DFT results

crystal	symmetry	functional	mean atomic volume [Å^3/atom]
InGaAl2As2Sb2	Fmm2	SevenNet-l3i5 (machine-learned potential)	28.3